Calculated properties

Task: estimate the HSE result for a silicon vacancy next to sulfur substituting for oxygen in alpha-quartz SiO$_2$ (P3$_2$21) (most stable configuration of each charge state) (remark: not checked against measurements).
Answer: charge-state transition level (0/2−) referenced to the VBM 5.36 eV

Task: estimate the HSE06+D3(BJ) result for a Se vacancy near the interface of amorphous Al$_2$O$_3$ on monolayer WSe$_2$ (monolayer WSe$_2$ side of interface 2, 1.5 Å in, site with 3 W neighbours) (remark: one site in one model; not converged with the cell's size; this method missed its lab check).
Answer: vertical trap level above E$_V$ of monolayer WSe$_2$ for charge -1 to -2 1.98 eV, relaxation energy after the vertical transition from charge -1 to -2 0.25 eV, vertical trap level above E$_V$ of monolayer WSe$_2$ for charge -2 to -1 1.49 eV, relaxation energy after the vertical transition from charge -2 to -1 0.24 eV and configuration coordinate displacement ΔQ for the -1/-2 transition 4.1 amu^½ Å

Q: What does r²SCAN give for cubic ZrC (Fm$\bar{3}$m) (tensile loading in the [100] direction, uniaxial stress state) (remark: not checked against measurements; in r2SCAN an instability sets in before the peak)?
A: The nominal tensile strain at the stress maximum is 20 %.

Task: estimate the harmonic transition-state theory on optB88-vdW//rev-vdW-DF2 result for the reaction Al(dmap)I* → Al(dmap)* + I* on Al/Cu-terminated η2-CuAl(001) (axes b < c < a) (dmap: 1-dimethylamino-2-propoxide) (remark: the same calculation in rev-vdW-DF2 missed its lab check on barriers; the saddle has no imaginary mode on a rigid slab; a lower minimum than the products' lies just after the saddle).
Answer: log10 of the reverse rate coefficient in s⁻¹ per surface site at 300 °C, for unit coverages of the reacting species 10.1

Task: estimate the GGA-PBEsol result for the band of the O-H stretch of hydrogen-bonded OH bonded to two Zn (one mode per cell) at the reacting site after the step O-H* + Si(OEt)4 → O-Si(OEt)3* + EtOH on a-InGaZnO$_4$ (6.9 OH/nm²) (cell area 1.2 nm²) (remark: not checked against measurements; one small patch, and a learned potential made the glass; the product may have lower forms; rough, from few k-points).
Answer: per-cell infrared absorption intensity summed over x and y in the surface plane 430 km/mol

Q: What does HSE06-D3(BJ)//r2SCAN+rVV10 give for the reaction Cl* + H* → HCl(g) (recombinative desorption) at two bonded surface atoms (In-Cl and N-H) on otherwise clean InN(11-20) (1.40 nm² cell) (remark: r2SCAN+rVV10 missed its lab check on barriers; no saddle was found)?
A: The E$_{act}$ is 2.79 eV.

Task: estimate the PBE0-D3(BJ) on r2SCAN+rVV10 geometries result for the reaction Si-H + H2S → Si-SH + H2 of one molecule with one Si-H bond in a-SiC:H with 42 at.% H (modeled as Si$_{40}$C$_{44}$H$_{60}$) (typical Si–H bond (1.48 Å), Si coordinated by 1 H + 1 C + 2 Si, leaving H bonded to 1 Si) (remark: the same calculation in r2SCAN+rVV10 missed its lab check on reaction energies; the glass is a bond-switching model).
Answer: ΔE$_{rxn}$ (vs. free molecule + empty glass, by-product removed to the gas phase, negative = favourable) 0.25 eV

Q: What does HSE06 on r2SCAN geometries give for an O atom (bonded to 3 In and 1 Zn; 2.70 Å from the defect) at an O vacancy holding one H (charge -1; as H on metal; the missing O was bonded to 4 In; nearest metals In at 2.0 Å, In at 2.2 Å, In at 2.3 Å, In at 2.4 Å and Zn at 3.3 Å) in amorphous In-Zn mixed oxide with a molar In-to-Zn ratio of 5:1 (remark: such values missed their lab check; a learned potential made the glass; it may ionize in a larger cell; metals trap two of the electrons, and in HSE06 such forms are almost never as stable as charge +1; the sign means little, as η is near 1)?
A: The ¹⁷O quadrupolar coupling constant C_Q is 2.15 MHz.

Task: estimate the DD-r2SCAN result for tantalum substituting for hafnium in ordered Hf$_{0.5}$Zr$_{0.5}$O$_2$ (Pc) (M$_{tot}$ = 1 μ_B at q = 0, M$_{tot}$ = 2 μ_B at q = -1).
Answer: configuration coordinate displacement ΔQ for the 0/-1 transition 1.41 amu^½ Å and largest atomic displacement between the 0 and -1 charge states 0.15 Å

Task: estimate the r2SCAN-D4/SMD//B3LYP-D4 result for the aqueous cleavage of the Si-C bond of SiF3-CH2NH2 (a cluster model of a low-k film, as made or after a plasma) by F⁻ (3 further explicit waters, etchant at 1 mol/L, associative path) (remark: this method missed its lab check; no saddle was found, so a constrained structure stands in for it).
Answer: activation free energy ΔG‡ from the isolated reactants to TS1 at 25 °C (H transfer with formation of the Si-O bond) 38.0 kJ/mol

Q: What does r2SCAN on HSE06 geometries give for titanium substituting for yttrium in bixbyite Y$_2$O$_3$ (charge +2, spin 1/2, on the Y site with 6 O at a mean 2.28 Å, about C1 symmetry, nucleus: Y with 6 O at 2.21 to 2.39 Å, 2.32 Å from the atom with the most spin)?
A: The Voronoi spin population of the atom is -0.008 electrons.

Q: What does GGA-PBEsol give for non-polar orthorhombic Hf$_{0.25}$Zr$_{0.75}$O$_2$ (space group Pbcn) doped with 3.12 cat.% Ti (zero stress, one Zr$_{24}$Hf$_7$TiO$_{64}$ special quasirandom structure (SQS)) (remark: not checked against measurements)?
A: The pseudocubic short-axis length is 4.957 Å, the b$_{pc}$ (a$_{pc}$ ≤ b$_{pc}$ ≤ c$_{pc}$) is 5.185 Å and the longest pseudocubic lattice constant is 5.672 Å.

Q: What does LAK on r2SCAN geometries give for a Ga atom (bonded to 4 O at 1.82 to 1.94 Å) in amorphous In-Ga oxide (In:Ga = 1:5) (defect-free, quenched sample 8) (remark: such values missed their lab check; a learned potential made the glass)?
A: The C_Q(⁷¹Ga) is 15.4 MHz.

Task: estimate the r²SCAN result for a silicon vacancy next to phosphorus substituting for silicon in 4H-SiC (4H polytype, charge -2, C1 but nearly Cs symmetry, local vibrational mode: the 2nd highest of 3 found about its light atoms, mostly of atoms other than the defect's P, in a phonon gap) (remark: its lab check passed, but had no case like this).
Answer: mode frequency (harmonic) 720 cm⁻¹

Task: estimate the PBE0-D3(BJ)//ωB97X-D3(BJ) result for the gas-phase dissociative ionization e⁻ + Mg(EtCp)F → Mg(EtCp)⁺ + F + 2 e⁻ (remark: not checked against measurements).
Answer: thermochemical threshold at 0 K 12.31 eV

Q: What does r2SCAN-D4//ωB97X-D3(BJ) give for an intermediate of the gas-phase ligand exchange MoH2(EtCp)2 + AlH3 → MoH3(EtCp) + AlH2(EtCp) (singlet state, old and new bonds both present) (remark: not checked against measurements)?
A: The enthalpy minus the summed enthalpies of the isolated reactants, all at 298 K is -8.2 kJ/mol.